First-principles data

wet HF etch of the Si-O bond in Si(OH)3-OSi(CH3)3, a cluster representing a silylated oxide or low-k film, microsolvated by 3 extra waters, 1 mol/L etchant, associative route by ωB97M-V/SMD//B3LYP-D4 (remark: this method missed its lab check; in ωB97M-V/SMD it lies below a neighboring minimum, so is no barrier from that side) → G(TS2) − G(separated reactants) for H transfer at 25 °C 45.5 kJ mol⁻¹
amorphous Ga-Zn oxide (Ga:Zn = 1:2), O atom (bonded to 1 Ga and 3 Zn; 2.54 Å from the defect) at an O vacancy (charge +2; the missing O was bonded to 1 Ga and 2 Zn; nearest metals Zn at 2.3 Å, Zn at 2.6 Å, Ga at 2.9 Å, Zn at 3.1 Å and Zn at 3.1 Å) by DFT-r2SCAN (remark: not checked against measurements; a learned potential made the glass; without the cell's charged background, about 0.2 eV higher per unit of positive charge; with the core hole its sign may differ) → initial-state contribution to the O 1s binding energy shift from the average over O atoms in the defect-free film 0.26 eV, initial-state ΔBE(O 1s) vs. the same atom without the defect 0.16 eV
titanium [P63/mmc, hexagonal], free-standing wire, 0.78 nm across and running along [10-10],, 14 atoms/cell by DFT-r2SCAN (remark: partly reconstructed from the ideal cut; a lower magnetic state may have been missed; magnetic here, unlike the bulk, perhaps spuriously; functionals differ widely on its moments) → maximum magnetic moment per atomic site 0.68 μ_B, algebraically smallest magnetic moment on any atom (largest moment defined as positive) -0.54 μ_B, sum of local magnetic moments per 14-atom cell 1.13 μ_B
layered hexagonal (held flat) Al0.75Sc0.25N with Mg on 2.08% of the cation sites and Si on 2.08% of the cation sites, stress-free, one quasi-random Al34Sc12SiMgN48 cell by r²SCAN+rVV10 → effective coordination number of Al 4.6, d_mean(Al), bond length 1.969 Å, effective coordination number of Sc 4.9, d_mean(Sc), bond length 2.102 Å, effective coordination number of Mg 4.6, d_mean(Mg), bond length 2.073 Å
elemental silicon-I, defect pair of Li in an interstitial position and a single vacancy (Li_i–v_Si), charge +1, spin 1, about C3v symmetry, nucleus: Si with 4 Si at 2.35 to 2.36 Å, 5.78 Å from the atom with the most spin, mean of 6 alike by PBEsol on HSE06 geometries (remark: the isotropic part lacks core polarization) → ²⁹Si isotropic hyperfine coupling constant -3.17 MHz, A_dip(²⁹Si) (A∥ = A_iso + 2A_dip) -1.12 MHz
wurtzite BeO [P63mc], Ga on Be's site, charge +1 by PBEsol (partly with r²SCAN force constants) + T-matrix (remark: not checked against measurements; the defect's scattering is probably a little low; a charged defect's resonance can depend on the cell's size) → lowest resonant phonon-scattering frequency, sharp or broad, from the scattering phase shifts 5.0 THz
bare Si0.5Ge0.5(100), with buckled dimers (p(2×2)), N atom (bonded to H and 2 Si, and to Si of the surface) of intact adsorbed SiMe3(NHSiMe3), coverage 0.82 per nm² by r²SCAN+rVV10 (remark: one random arrangement of the alloy) → N–H bond length 1.03 Å, N–Si bond length 1.86 Å, r(N_ads–Si_surf) 2.00 Å, z − z(top heavy atom of the adsorbate-free surface) 1.5 Å
Zr(NEtMe)4 adsorbed on β-Si3N4(0001) with 6.0 OH and 6.0 NH per nm², molecularly adsorbed at 0.67 per nm² by r²SCAN+rVV10 (remark: not checked against measurements; the surface is metastable, as it has a lower form; at best metastable, as a reacted form is lower in r2SCAN+rVV10) → binding energy to the surface (negative if bound) -0.95 eV
CdI2-type hafnium(IV) sulfide, Mo substituting for Hf (Mo_Hf) by G0W0@r²SCAN + r²SCAN+rVV10 relaxation energies (remark: less sure for a partly filled d or f shell; a charge may not be stable; a doubtful quasiparticle; not converged with the cell's size; not checked against measurements) → (+/2+) CTL above the VBM 0.39 eV
a-SiO2 (1 OH per 6 Si, Si36O75H6 supercell), reaction Si-O + H2S → Si-SH + H-O of one molecule with one Si-O bond, attack on Si bonded to 4 O, cleaving one 1.61 Å bond to O that bridges 2 Si at 141°, site chosen for low product energy by transition-state theory on r²SCAN+rVV10 (remark: not checked against measurements; the glass is a bond-switching model; no tunnelling or back reaction) → log10 of the pre-exponential factor in s⁻¹ at 25 °C, including the zero-point contribution 13.7, log10 of the rate constant in s⁻¹ from the pre-reaction complex at 400 °C -1.2, common logarithm of the rate per bond in s⁻¹ at sorption equilibrium with 1 bar of gas at 400 °C -6.8, log10 of the pre-exponential factor in s⁻¹ at 400 °C, including the zero-point contribution 12.9, log10 of the rate constant in s⁻¹ from the pre-reaction complex at 900 °C 4.6, common logarithm of the rate per bond in s⁻¹ at sorption equilibrium with 1 bar of gas at 900 °C -1.6
OH-terminated m-ZrO2(-111) (4.5 bridging OH nm⁻²), Si atom (bonded to 4 H, and to 2 O of the surface) of intact adsorbed SiH4, at a coverage of 0.75/nm² by HSE06 ΔSCF on r²SCAN+rVV10 geometries (remark: not checked against measurements; a bond of the surface opens) → ΔBE(Si 2p3/2) vs. gas-phase SiH4 (reference Si bonded to 4 H) -1.80 eV
nitrogen interstitial near the heterointerface of an amorphous Al2O3 film on amorphous InGa3Zn2O8, 0.7 Å into the amorphous InGa3Zn2O8 from interface 2, bonded to 1 In + 2 O at charge +3, bonded to 1 Ga + 1 O + 2 Zn at charge -1 by DFT-HSE06 (remark: one site in one model) → total spin magnetisation in charge state +2 1 μ_B, shortest bond distance from the N atom, to a neighbouring O, charge state +2 1.145 Å, IAO charge of the N atom, charge state +2 0.14 e, largest atomic Hirshfeld spin population, on N, charge state +2 0.47 μ_B
the aqueous equilibrium [Co(H2O)6]³⁺ + C6H4N3⁻ ⇌ [Co(C6H5N3)(OH)(H2O)4]²⁺ + H2O, ligand, in any protonation state: benzotriazole by r²SCAN-D4/SMD//B3LYP-D4 with no outer waters (remark: the same calculation in ωB97M-V/SMD missed its lab check; the method's mean absolute error on like measurements is 10.1 log units) → log10 of the complex formation constant at 25 °C 23.0
a-SiO2 with F at an areal density of 4.1 × 10¹⁴ cm⁻², etch step (*O)3SiF + FNO(g) → (*O)2SiF2 + *ONO (FNO breaking the Si-O back bond), reacting Si: initial d(Si-F) = 1.56 Å, d(Si-O) = 1.61, 1.62, 1.64 Å, 1.64 Å bond broken, 1.45 nm² supercell by rev-vdW-DF2//r²SCAN+rVV10 (remark: r2SCAN+rVV10 missed its lab check on barriers; a lower path may exist; one patch of a glass that a learned potential made; one site of one small amorphous model; the surface is metastable, as it has a lower form) → activation energy E_a with respect to the adsorbed reactant state 0.64 eV, barrier height relative to the separated reactants 0.33 eV, backward barrier 1.57 eV, E_a,overall (largest value of later-state energy minus earlier-state energy) 0.64 eV
gaseous Ir(allyl)2, name: bis(allyl)iridium by binary-encounter-Bethe (BEB) theory on G0W0 levels//ωB97X-D3(BJ) (remark: not checked against measurements) → total ionization cross section at an incident electron energy of 50 eV 24.0 Å², total ionization cross section at an incident electron energy of 70 eV 24.9 Å², total ionization cross section at an incident electron energy of 100 eV 23.9 Å², total ionization cross section at an incident electron energy of 200 eV 18.6 Å², total ionization cross section at an incident electron energy of 500 eV 10.8 Å², total ionization cross section at an incident electron energy of 1000 eV 6.54 Å²
molybdenum hemicarbide [Pbcn, orthorhombic], Zr in solid solution, rich limits from the elemental reference phases or the onset of spontaneous vacancy formation, neglecting secondary compound phases by DFT-r2SCAN (remark: this method missed its lab check) → equilibrium activation energy for diffusion by the Mo vacancy mechanism, relative to its most stable site (Mo-rich limit) 5.07 eV, Q (V_Mo mechanism, equilibrium, C-rich, from the most stable site) 4.81 eV
amorphous In-Ga-Zn oxide (In:Ga:Zn = 4:1:1), O atom (bonded to 1 In, 1 Ga and 1 Zn at 1.85 to 2.13 Å), defect-free, quenched sample 6 by LAK on r²SCAN geometries (remark: such values missed their lab check; a learned potential made the glass) → ¹⁷O NMR quadrupolar coupling parameter C_Q 3.96 MHz
clean monoclinic HfO2(-111) surface, Zr atom (in Cl3Zr; bonded to 3 Cl, and to 2 O of the surface) of the adsorbed product of the step ZrCl4 → ZrCl3* + Cl*, at a coverage of 0.76/nm² by PBEsol ΔSCF on r²SCAN+rVV10 geometries (remark: its lab check passed, but had no case like this; its calibration, in a metal, may not carry over; the product may have lower forms; less sure for a transition metal in a compound) → BE(Zr 3d5/2) relative to E_vac of the surface prior to adsorption (single-line experimental calibration) 187.19 eV
beryllium telluride [F-43m, cubic], tensile axis ∥ [111], all other σ_ij = 0 by DFT-PBEsol (remark: not checked against measurements) → engineering strain at the peak of the tensile stress–strain curve 15 %
Mo3Al intermetallic [Pm-3n, cubic], Ge substituting for Al (Ge_Al), rich limits from the elemental reference phases or the onset of spontaneous vacancy formation, neglecting secondary compound phases by RPBE on r²SCAN geometries (remark: not checked against measurements) → dissolution energy of Ge from bulk Ge (Mo-rich) -0.60 eV, dissolution energy of Ge from bulk Ge (Al-rich) 0.32 eV
the reaction SiCl2(CH3)2* → SiCl2CH3* + CH3* on Cu(111) by optB88-vdW//rev-vdW-DF2 (remark: the same calculation in rev-vdW-DF2 missed its lab check) → intrinsic activation energy of the surface step, from the adsorbed reactant 2.58 eV, transition-state energy relative to the gas-phase reactant 2.04 eV
Gd:HfO2 in the antipolar Pbca phase, 6.25 cation% Gd, with compensating V_O on 1.56% of O sites, polar-phase (001) in-plane lattice, ε_∥ = +3%, this phase in its lowest-energy epitaxial orientation, single quasirandom Hf30Gd2O63 supercell by HSE06 on r²SCAN+rVV10 geometries (remark: not checked against measurements; 4f levels left out) → theoretical electronic band gap (counting any defect levels) 5.49 eV
reaction HCl* → Cl* + H* on Ni-terminated δ-Ni2Si(100) (axes b < a < c) precovered with 5.7 Cl per nm², slab cell with a surface area of 1.05 nm² by harmonic transition-state theory on RPBE//rev-vdW-DF2 (remark: an adsorbed state may be short-lived) → log10 k_fwd (s⁻¹) at 200 °C 10.2, log10 k_fwd (s⁻¹) at 300 °C 10.8, log10 k_fwd (s⁻¹) at 400 °C 11.2
bare Co(0001), surface Co atom (bonded to 9 Co, and to Cl of the adsorbate; 0.1 Å above the adsorbate-free surface's top heavy atom; one of 5 alike) beside the adsorbed product of the step TiCl4 → TiCl3* + Cl*, coverage 1.19 per nm² by r²SCAN on r²SCAN+rVV10 geometries (remark: the product may have lower forms) → Bader charge on Co in the ground state 0.12 e, final-state Bader charge of Co, including the core-hole charge 0.01 e, spin magnetic moment localised on the cobalt site in the ground state (GS) 1.88 μ_B, local spin magnetic moment on Co in the core-hole state 0.54 μ_B